compound, space group, system, method, remark, result, measured
yttrium dioxycarbonate, C2/c, (11-1) surface, r²SCAN, -, surface energy 1.2 J/m², -
hafnium manganese silicide (HfMnSi), Pnma, -, SCAN, -, density 9.43 g/cm³; states at Fermi level 0.23 per eV per atom, -
BaPbS2, P21/c, -, r²SCAN+rVV10, -, magnetic moment 0.0 μB per atom, -
silver beryllium tin sulfide (Ag2BeSnS4), I-4, (123) surface, r²SCAN, may be polar, surface energy 0.5 J/m², -
aluminum protactinium bromide (AlPaBr8), Pm, -, r²SCAN, -, magnetic moment 0.0 μB per atom, -
cesium cerium zinc sulfide (CsCeZnS3), Cmcm, -, HSE06, -, theoretical least direct gap 3.38 eV; theoretical band gap with spin-orbit coupling 3.33 eV, -
beta-Ca2SiO4, P21/c, (010) surface, r²SCAN, -, surface energy 1.0 J/m², -
vanadium tungsten oxide (VWO5), Pnma, -, r²SCAN, the magnetic order is undecided, magnetic moment 0.1 μB per atom, -
zinc metagermanate, C2/c, start: HSE06, G0W0@HSE06 (with r²SCAN's spin-orbit coupling added), -, least direct gap by G0W0 from HSE06 with spin-orbit coupling 5.34 eV; excess of the least direct gap over the band gap by G0W0 from HSE06 with spin-orbit coupling 0.18 eV, -
cobalt beryllium silicide (CoBe4Si), F-43m, -, r²SCAN, -, formation energy -0.2 eV per atom, -
Zr-Pt-Au compound Zr2Pt7Au, C2/m, -, r²SCAN, -, volume 16 Å³ per atom, -
Hg3Cd8MoTe8Se4, Cm, -, r²SCAN+rVV10, -, volume 32 Å³ per atom, -
Sc2Hf6N7, Fm-3m, -, LDA, -, volume 12 Å³ per atom, -
zircon-type lanthanum orthovanadate, -, -, r²SCAN, -, density 4.63 g/cm³; energy above competing phases -172 meV/atom; cohesive energy 6.60 eV/atom, -
B2 FeCo, -, -, BEEF-vdW, -, largest atomic moment 2.89 μB; magnetisation 2.28 T; size of the spin polarisation at Fermi level 54 %; lead of parallel spins over the best other order 237 meV per magnetic atom, "ordered moment 2.9 μB (for Fe), saturation magnetisation 2.433 T (wairauite)"
tetragonal barium dioxide, I4/mmm, -, PBE0, -, theoretical least direct gap 4.48 eV; density 5.67 g/cm³; energy above competing phases -207 meV/atom, density 5.43 g/cm³ (tetragonal)
Mo2Be3Si, P4332, (331) surface, r²SCAN, -, surface energy 2.7 J/m², -
ruthenium niobium oxide (RuNbO4), P21/c, (100) surface, r²SCAN, -, adsorption energy of whole H2 in r2SCAN -0.56 eV, -
zinc-blende boron nitride, -, (110) surface, r²SCAN+rVV10, -, ionization energy 7.0 eV, -
Bi2SbTe3, P-3m1, neutral Sb vacancy, r²SCAN+rVV10, -, change of the net moment by a vacancy 1.68 μB, -
Mo3P, I-42m, -, r²SCAN+rVV10, -, shear modulus 110 GPa; Young's modulus 292 GPa, -
Mg-Ag-In compound MgAgIn, F-43m, -, r²SCAN, -, bulk modulus 59 GPa, -
Ba6Zn2Ta3WO18, I4/mmm, -, r²SCAN, -, volume 14 Å³ per atom, -
AgBe2AlS4, I-4, -, r²SCAN, -, bulk modulus 85 GPa, -